Formula & Case & Theory & Remark & E$_{slab}$+ads − E$_{slab}$ − E$_{ads}$,free [eV] \\
\hline
MeSO3H adsorbed on α-cristobalite SiO2(101) with 2.4 OSiMe3 and 2.4 OH per nm² & adsorbed as the whole molecule, 0.61 per square nanometre & HSE06-D3//r2SCAN+rVV10 & not checked against measurements; distant slab atoms move, so it may depend on the cell's size; one of several forms of this termination & -0.85 \\